{"compound": "Zr5B6", "space_group": "Cmmm", "method": "DFT-r2SCAN", "mean Bader atomic volume of zirconium [Å^3]": 14.1, "mean Bader atomic volume of boron [Å^3]": 11.5}
{"compound": "FeInO3", "space_group": "Pnma", "method": "r2SCAN+U", "mean Bader atomic volume of iron [Å^3]": 7.4, "mean Bader atomic volume of indium [Å^3]": 11.6, "mean Bader atomic volume of oxygen [Å^3]": 11.8}
{"compound": "Li2USnCl8", "space_group": "P-1", "method": "r2SCAN+U", "mean Bader atomic volume of lithium [Å^3]": 3.7, "mean Bader atomic volume of uranium [Å^3]": 19.2, "mean Bader atomic volume of tin [Å^3]": 23.0, "mean Bader atomic volume of chlorine [Å^3]": 35.6}
{"compound": "A15 V3As", "space_group": "Pm-3n", "method": "DFT-r2SCAN", "mean Bader atomic volume of vanadium [Å^3]": 11.2, "mean Bader atomic volume of arsenic [Å^3]": 18.4}
{"compound": "Zr3NiIr2Zn2Ga", "space_group": "Amm2", "method": "DFT-r2SCAN", "mean Bader atomic volume of zirconium [Å^3]": 13.4, "mean Bader atomic volume of nickel [Å^3]": 15.6, "mean Bader atomic volume of iridium [Å^3]": 23.8, "mean Bader atomic volume of zinc [Å^3]": 14.9, "mean Bader atomic volume of gallium [Å^3]": 15.7}
{"compound": "La5Y3S8", "space_group": "R-3m", "method": "DFT-r2SCAN", "mean Bader atomic volume of lanthanum [Å^3]": 22.7, "mean Bader atomic volume of yttrium [Å^3]": 15.6, "mean Bader atomic volume of sulfur [Å^3]": 27.7}
{"compound": "Mg7Al", "space_group": "I4/mmm", "method": "DFT-r2SCAN", "mean Bader atomic volume of magnesium [Å^3]": 16.6, "mean Bader atomic volume of aluminum [Å^3]": 57.2}
{"compound": "Pd2AgAs", "space_group": "P4/mmm", "method": "DFT-r2SCAN", "mean Bader atomic volume of palladium [Å^3]": 16.1, "mean Bader atomic volume of silver [Å^3]": 16.8, "mean Bader atomic volume of arsenic [Å^3]": 15.0}
{"compound": "TaNi12Ge3", "space_group": "P4/mmm", "method": "DFT-r2SCAN", "mean Bader atomic volume of tantalum [Å^3]": 12.1, "mean Bader atomic volume of nickel [Å^3]": 10.9, "mean Bader atomic volume of germanium [Å^3]": 12.6}
{"compound": "Bi2NiZrO6", "space_group": "P21/c", "method": "r2SCAN+U", "mean Bader atomic volume of bismuth [Å^3]": 17.0, "mean Bader atomic volume of nickel [Å^3]": 9.1, "mean Bader atomic volume of zirconium [Å^3]": 9.9, "mean Bader atomic volume of oxygen [Å^3]": 12.7}
{"compound": "Ba3YSn2O9", "space_group": "P-3m1", "method": "DFT-r2SCAN", "mean Bader atomic volume of barium [Å^3]": 23.0, "mean Bader atomic volume of yttrium [Å^3]": 11.6, "mean Bader atomic volume of tin [Å^3]": 9.6, "mean Bader atomic volume of oxygen [Å^3]": 14.1}
{"compound": "Cs2TcOF5", "space_group": "I4mm", "method": "DFT-r2SCAN", "mean Bader atomic volume of cesium [Å^3]": 35.4, "mean Bader atomic volume of technetium [Å^3]": 9.6, "mean Bader atomic volume of oxygen [Å^3]": 17.3, "mean Bader atomic volume of fluorine [Å^3]": 16.3}
{"compound": "SrCa2TeO6", "space_group": "P21/c", "method": "DFT-r2SCAN", "mean Bader atomic volume of strontium [Å^3]": 16.4, "mean Bader atomic volume of calcium [Å^3]": 12.3, "mean Bader atomic volume of tellurium [Å^3]": 8.5, "mean Bader atomic volume of oxygen [Å^3]": 14.9}
{"compound": "NiPd6Zn5", "space_group": "Cmmm", "method": "DFT-r2SCAN", "mean Bader atomic volume of nickel [Å^3]": 11.4, "mean Bader atomic volume of palladium [Å^3]": 16.4, "mean Bader atomic volume of zinc [Å^3]": 11.0}
{"compound": "ScZr2Ru3", "space_group": "P-3m1", "method": "DFT-r2SCAN", "mean Bader atomic volume of scandium [Å^3]": 9.9, "mean Bader atomic volume of zirconium [Å^3]": 13.0, "mean Bader atomic volume of ruthenium [Å^3]": 21.9}
{"compound": "NaEu4S5", "space_group": "I4/m", "method": "r2SCAN+rVV10", "mean Bader atomic volume of sodium [Å^3]": 9.3, "mean Bader atomic volume of europium [Å^3]": 19.1, "mean Bader atomic volume of sulfur [Å^3]": 31.9}
{"compound": "CaAg2Ge", "space_group": "P4/nmm", "method": "DFT-r2SCAN", "mean Bader atomic volume of calcium [Å^3]": 14.9, "mean Bader atomic volume of silver [Å^3]": 23.5, "mean Bader atomic volume of germanium [Å^3]": 28.7}
{"compound": "TiNb3Mo4", "space_group": "Pmmm", "method": "DFT-r2SCAN", "mean Bader atomic volume of titanium [Å^3]": 10.4, "mean Bader atomic volume of niobium [Å^3]": 15.1, "mean Bader atomic volume of molybdenum [Å^3]": 18.9}
{"compound": "YMg4Pt", "space_group": "Pmma", "method": "DFT-r2SCAN", "mean Bader atomic volume of yttrium [Å^3]": 21.8, "mean Bader atomic volume of magnesium [Å^3]": 14.0, "mean Bader atomic volume of platinum [Å^3]": 54.0}
{"compound": "Mn2Co5GeB2", "space_group": "P4/mbm", "method": "DFT-r2SCAN", "mean Bader atomic volume of manganese [Å^3]": 10.1, "mean Bader atomic volume of cobalt [Å^3]": 10.7, "mean Bader atomic volume of germanium [Å^3]": 12.7, "mean Bader atomic volume of boron [Å^3]": 7.5}
{"compound": "weberite-type La3TaO7", "method": "DFT-r2SCAN", "mean Bader atomic volume of lanthanum [Å^3]": 18.5, "mean Bader atomic volume of tantalum [Å^3]": 9.2, "mean Bader atomic volume of oxygen [Å^3]": 14.7}
{"compound": "Ca2Ta2VO8", "space_group": "C2/c", "method": "r2SCAN+U", "mean Bader atomic volume of calcium [Å^3]": 11.4, "mean Bader atomic volume of tantalum [Å^3]": 9.6, "mean Bader atomic volume of vanadium [Å^3]": 10.6, "mean Bader atomic volume of oxygen [Å^3]": 13.4}
{"compound": "LaRh2Bi2", "space_group": "P21/m", "method": "DFT-r2SCAN", "mean Bader atomic volume of lanthanum [Å^3]": 23.8, "mean Bader atomic volume of rhodium [Å^3]": 21.9, "mean Bader atomic volume of bismuth [Å^3]": 25.5}
{"compound": "C6H6NO6PZn", "space_group": "P21/m", "method": "r2SCAN+rVV10", "mean Bader atomic volume of nitrogen [Å^3]": 13.4, "mean Bader atomic volume of hydrogen [Å^3]": 4.2, "mean Bader atomic volume of zinc [Å^3]": 8.7, "mean Bader atomic volume of carbon [Å^3]": 9.8, "mean Bader atomic volume of phosphorus [Å^3]": 3.4, "mean Bader atomic volume of oxygen [Å^3]": 16.3}